Computed values

initially clean Cu(110) after adsorption of 5.6 Br atoms per nm², reaction 1/2 Br2(g) → Br(surface), lateral cell area of 0.72 nm² / rev-vdW-DF2//r2SCAN+rVV10 (remark: r2SCAN+rVV10 missed its lab check) / avg. reaction energy, zero to current coverage: -2.06 eV / coverage-averaged reaction energy, 2.8 nm⁻² → this coverage: -2.09 eV
slab of AlN(0001) passivated with NH₂ on ¾ of its uppermost Al atoms and NH₃ on the remaining ¼, after one-for-one replacement of NH₂ by Br to a coverage of 1.0 Br/nm², reaction NH2(surface) + 1/2 Br2(g) → Br(surface) + 1/2 N2(g) + H2(g), lateral cell area of 1.00 nm² / r2SCAN+rVV10 (remark: not checked against measurements; the polar slab has an unscreened field) / avg. reaction energy, zero to current coverage: -0.46 eV